DFT results

When MnPtNi2 [Pmm2] (-2.4% biaxial strain in the (010) plane) is calculated with SevenNet-0 (machine-learned potential), the mean atomic volume is 12.3 Å³/atom.